PET-MAD-S 1.6 (machine-learned potential) predicts that AlCa3Mg2(110) surface (#123) (8.1 Å slab) has a surface formation energy of 0.68 J/m². GGA-PBEsol gives the (100) surface of Co2NiAgAl4 (Cmmm) (9.1 Å film) a surface formation energy of 1.96 J/m². HSE predicts that GaNZr3(110) surface (#63) (9.7 Å slab) (remark: doubtful: it includes the strain energy of another functional's geometry) has a surface formation energy of 2.22 J/m². HISS gives ordered In1.5Ga0.5NAs(010) surface (#8) (7.7 Å slab) (remark: doubtful: it includes the strain energy of another functional's geometry) a surface formation energy of 0.65 J/m². PET-OMAD-S (machine-learned potential) gives GeHfV(001) surface (#129) (14.4 Å slab) a surface formation energy of 1.90 J/m². HSE gives Ag8As(100) surface (#139) (17.3 Å slab) (remark: doubtful: it includes the strain energy of another functional's geometry) a surface formation energy of 0.89 J/m². r²SCAN+SOC gives Al6Ir5Rh(010) surface (#65) (6.3 Å slab) a surface formation energy of 2.12 J/m². r²SCAN+SOC gives BaS3Sc2(11-20) surface (#164) (3.8 Å slab) a surface formation energy of 0.69 J/m². GGA-PBEsol gives CoMoNi2Si5(010) surface (#44) (7.6 Å slab) a surface formation energy of 1.78 J/m². LDA predicts that CoNiSb2Zr2(110) surface (#122) (8.5 Å slab) (remark: doubtful: it includes the strain energy of another functional's geometry) has a surface formation energy of 1.64 J/m². optB88-vdW predicts that the (010) surface of Pd5Au (C2/m) (4.1 Å film) (remark: doubtful: it includes the strain energy of another functional's geometry) has a surface formation energy of 1.83 J/m². PET-MAD-S 1.6 (machine-learned potential) predicts that PtTa8(001) surface (#69) (13.6 Å slab) has a surface formation energy of 2.84 J/m². GGA-PBEsol predicts that Co4Ir3(001) surface (#2) (11.6 Å slab) has a surface formation energy of 2.90 J/m². SevenNet-0 (machine-learned potential) gives the (100) surface of RbMgAgTe2 (I-4m2) (13.4 Å film) (remark: doubtful: the cells may differ in a second way, such as a distortion that only some of them made, so their differences needn't come from the stated change) a surface formation energy of 0.20 J/m². GGA-PBEsol predicts that Ga2Pt7Sn(100) surface (#139) (4.0 Å slab) has a surface formation energy of 1.75 J/m². GGA-PBEsol predicts that alpha2-trititanium aluminide(10-11) surface (13.5 Å slab) has a surface formation energy of 2.28 J/m². r²SCAN+D3(BJ) predicts that AuSb2Sn(110) surface (#122) (4.5 Å slab) (remark: doubtful: it includes the strain energy of another functional's geometry) has a surface formation energy of 0.57 J/m². r²SCAN+SOC gives Mo4Ta5V(110) surface (#123) (9.0 Å slab) (remark: doubtful: it includes the strain energy of another functional's geometry) a surface formation energy of 2.79 J/m². HISS gives the (010) surface of V5Co (Cmmm) (12.2 Å film) (remark: doubtful: it includes the strain energy of another functional's geometry) a surface formation energy of 3.36 J/m². SevenNet-l3i5 (machine-learned potential) gives the (100) surface of SrMn2C2 (I4/mmm) (5.3 Å film) a surface formation energy of 1.57 J/m². MS0 predicts that Cl2I4Rb2Zr(001) surface (#12) (19.2 Å slab) (remark: doubtful: it includes the strain energy of another functional's geometry) has a surface formation energy of 0.05 J/m². PET-OMat-S (machine-learned potential) gives CoMgO3(0001) surface (#148) (4.5 Å slab) a surface formation energy of 0.96 J/m². PET-MAD-S 1.6 (machine-learned potential) gives the (010) surface of ScTi2N2 (Immm) (10.3 Å film) a surface formation energy of 2.03 J/m². r²SCAN predicts that Co2Fe3Pt(10-10) surface (#164) (7.0 Å slab) has a surface formation energy of 2.23 J/m². PET-OMat-S (machine-learned potential) gives ordered ScTe0.5Se0.5(11-20) surface (#194) (5.8 Å slab) a surface formation energy of 0.76 J/m². vdW-DF3-opt1 gives Al6CuRh5(001) surface (#71) (19.1 Å slab) (remark: doubtful: it includes the strain energy of another functional's geometry) a surface formation energy of 1.78 J/m². vdW-DF-C09 predicts that HfMoNiTi(110) surface (#99) (6.7 Å slab) has a surface formation energy of 2.64 J/m². LDA gives IrMg4PtSi2(11-20) surface (#187) (4.2 Å slab) (remark: doubtful: it includes the strain energy of another functional's geometry) a surface formation energy of 1.52 J/m². EAM (force field) predicts that Ni5Pd2Pt2(100) surface (#12) (20.8 Å slab) has a surface formation energy of 1.93 J/m². GGA-PBEsol predicts that Br3ClCs2Hg(100) surface (#71) (8.2 Å slab) has a surface formation energy of 0.15 J/m². LDA gives AlAuNb(11-20) surface (#187) (6.6 Å slab) (remark: doubtful: it includes the strain energy of another functional's geometry) a surface formation energy of 2.18 J/m². GGA-PBEsol predicts that AgIn3Pt2Y3(10-10) surface (#189) (6.7 Å slab) has a surface formation energy of 1.49 J/m².